First-principles data

GdInPd (#189), (10-10) surface plane, 19.7-Å-thick slab; DFT-r2SCAN; net magnetic moment 2.50 μB/atom
AsB4PSb2 (#160); DFT-r2SCAN; hole mass (harmonic mean over directions) 0.222 m_e
kyanite (Al2O5Si), iron atom occupying a silicon lattice site (site 2 of 2), sublattice concentration 1/4; DFT-HSE06; lattice constant a 5.580 Å; lattice constant b 7.148 Å; lattice constant c 7.948 Å; mean distance from the doped site to its 4 nearest neighbours 1.774 Å; change in volume per atom 2.009 %
Cl6Cs2NaTi (#225), (110) surface plane, 10.9-Å-thick slab; DFT-r2SCAN; net magnetic moment 0.10 μB/atom
Ru, (10-11) surface plane, 6.1-Å-thick slab; DFT-HSE06; work function 4.89 eV; vs experimental value: Ru (P63/mmc): work function 4.52 eV (mean of literature values, surface cleanliness less certain)
MnN3SrZr (#11); DFT-PBEsol; calculated band gap 0.00 eV
HW (#164), tantalum atom occupying a tungsten lattice site, sublattice concentration 1/18; DFT-PBEsol; density of states within about 0.4 eV of the Fermi level 0.391 states/eV per atom
Ag3CoCu2 (#12), (100) surface plane, 16.4-Å-thick slab; DFT-HSE06; density of states within about 0.2 eV of the Fermi level 0.256 states/eV per atom; spin polarisation near the Fermi level -7.99 %; largest spin moment on one atom 2.005 μB
Ru4ScZr3 (#166), (10-10) surface plane, 6.6-Å-thick slab; DFT-HSE06; work function 3.41 eV
ZnInF6 (R-3), (11-20) surface, 5.3 Å film; DFT-HSE06; calculated band gap 0.00 eV
Rh4Ru (#87); rVV10 (remark: doubtful: it includes the strain energy of another functional's geometry); formation energy 0.04 eV/atom
InO4Ta (#65); DFT-PBEsol; calculated widest gap near the Fermi level 2.498 eV; calculated gap between filled and empty levels 2.498 eV